Calculations on zirconium diantimonide (ZrSb₂) in I4/mcm with MS-B86bl yield a near-Fermi-level density of states (DOS, window half-width ≈ 0.2 eV) of 0.192 states/eV per atom.